Simulation summary

K2GaAlSe4 (I-4) / r2SCAN+rVV10 shifted to the HSE06 gap / n_o(589 nm) 2.37 / n (E ∥ c, λ = 589 nm) 2.22